{"formula": "Ac₂SiBr₂", "case": "Si_Br× center in a sheet, 35-atom host supercell", "xc": "DFT-HSE06", "remark": "doubtful: the k-mesh, or the interpolation on it, may be too coarse", "computed largest energy gap near the Fermi level [eV]": 0.666}
{"formula": "MoGaO₄", "sg": "No. 109", "case": "(110) slab, d_slab = 4.6 Å", "xc": "DFT-HSE06", "E_vac − E_CBM [eV]": 4.6}